- NaCdPSe<sub>4</sub> (space group I-4): r2SCAN+rVV10 conduction-band density-of-states effective mass 1.7 m_e, effective conduction band density of states (300 K) 5.6e+19 per cm³, energy separation to the next conduction band 1.10 eV, hole eff. mass 2.0 m_e, m<sub>h</sub>* (DOS) 3.5 m_e, effective density of states at the valence band edge at 300 K 1.6e+20 per cm³
- Ga<sub>3</sub>Te<sub>3</sub>I (space group Pnma): r2SCAN+rVV10 conduction-band density-of-states effective mass 0.36 m_e, effective conduction band density of states (300 K) 5.5e+18 per cm³, energy separation to the next conduction band 0.00 eV, hole eff. mass 1.8 m_e, m<sub>h</sub>* (DOS) 4.3 m_e, effective density of states at the valence band edge at 300 K 2.3e+20 per cm³